Calculated properties

HISS predicts that a regular Si-O bond near the interface of SiO2 on the polar faces of 4H-SiC (0.1 Å into the amorphous SiO2 from interface 1, the Si face, (0001), of 4H-SiC against SiO2, total charge 0, reaction: Si-O + H2 → Si-H + H-O) (remark: one path at one site in one model; the reactants have a lower arrangement; not checked against measurements) has a forward reaction barrier of 1.42 eV and an energy of the final state relative to the initial state of 0.52 eV.